Computed values

* Al₃ZnSc₂ (space group P6₃/mmc, hexagonal): DFT-PBEsol density of states within about 0.4 eV of the Fermi level 0.691 states/eV per atom
* Zr3GeN (space group Cmcm), C substituting for N, 1 in 6: DFT-r2SCAN density of states within about 0.4 eV of the Fermi level 0.449 states/eV per atom